DFT results

When diberyllium carbide [Fm-3m, no. 225] (ε_biax = +3% in the (001) plane, all other strains zero) is calculated with DFT-PBEsol, the total energy per atom referenced to zero strain is 21.10 meV/atom and the mean in-plane stress (negative in compression) is 15.93 GPa.